ramsdellite TiO2 in Pnma | DFT (r2SCAN) | electronic permittivity: 5.73 | lowest optical vibration at Γ: 58 cm⁻¹ | highest vibration at Γ, with the longitudinal shift: 864 cm⁻¹ | mean frequency of the polar vibrations: 201 cm⁻¹ [experiment: TiO2 (rutile, P42/mnm): electronic permittivity = 7.33 (low temperature)]
cubic BaZrO₃ | hybrid DFT (HSE06) | electronic permittivity: 4.25 | lowest optical vibration at Γ: 100 cm⁻¹ | highest vibration at Γ, with the longitudinal shift: 696 cm⁻¹ | mean frequency of the polar vibrations: 120 cm⁻¹ [experiment: electronic permittivity = 4]
KBrO₃ in R3m, No. 160 | DFT (r2SCAN) | electronic permittivity: 2.76 | lowest optical vibration at Γ: 98 cm⁻¹ | highest vibration at Γ, with the longitudinal shift: 840 cm⁻¹
CsAsF6 in R-3 | DFT (r2SCAN) | electronic permittivity: 2.00 | lowest optical vibration at Γ: 67 cm⁻¹ | highest vibration at Γ, with the longitudinal shift: 722 cm⁻¹